| Crystal | Symmetry | Method | Remark | Mixing energy relative to Sr and Li in the Im3̄m structure [meV per atom] |
|---|---|---|---|---|
| SrLi | No. 221 | DFT (PBE) | doubtful: it includes the strain energy of another functional's geometry | -27.85 |